Simulation summary

With LAK on r2SCAN geometries, we obtain for an O atom (bonded to 1 In, 1 Ga and 1 Zn at 1.83 to 2.18 Å) in amorphous InGaZnO4 (defect-free, quenched sample 2) (remark: such values missed their lab check; a learned potential made the glass) a quadrupole coupling C_Q of ¹⁷O of 3.56 MHz.